Computed values

Crystal, System, Method, Remark, Result
amorphous Ga2O3, "Ga atom (bonded to 6 O; to 4 O without the defect; 3.91 Å from the defect) at an O vacancy (charge +2; the missing O was bonded to 3 Ga; nearest metals Ga at 1.6 Å, Ga at 2.5 Å, Ga at 2.7 Å, Ga at 3.2 Å and Ga at 3.3 Å)", r2SCAN meta-GGA, such values missed their lab check; a learned potential made the glass, gallium-71 quadrupolar coupling C_Q 14.4 MHz; asymmetry ηQ of the quadrupole coupling tensor 0.69
amorphous Ga-Zn-O with Ga:Zn = 5:1, "Ga atom (bonded to 4 O at 1.83 to 1.89 Å), defect-free, melt-quenched sample 4", r2SCAN meta-GGA, such values missed their lab check; a learned potential made the glass, gallium-71 quadrupolar coupling C_Q 18.2 MHz; asymmetry ηQ of the quadrupole coupling tensor 0.72
amorphous phase of In-Ga-Zn-O with 1:4:1 cation stoichiometry, "Ga atom (bonded to 5 O; 3.49 Å from the defect) at an O vacancy holding two H (charge +2; as one H on metal and a hydroxyl; the missing O was bonded to 3 Ga and 1 Zn; nearest metals Ga at 1.8 Å, Ga at 2.0 Å, Ga at 2.4 Å, Zn at 2.7 Å and Ga at 3.5 Å)", LAK on r2SCAN geometries, such values missed their lab check; a learned potential made the glass, gallium-71 quadrupolar coupling C_Q 16.0 MHz
amorphous Ga-Zn-O with Ga:Zn = 1:1, "Ga atom (bonded to 4 O; 3.59 Å from the defect) at interstitial H (charge +1; as a hydroxyl; nearest metals Zn at 2.3 Å, Zn at 2.4 Å, Zn at 2.4 Å, Zn at 2.6 Å and Ga at 3.6 Å)", HSE06 on r2SCAN geometries, such values missed their lab check; a learned potential made the glass, gallium-71 quadrupolar coupling C_Q -28.1 MHz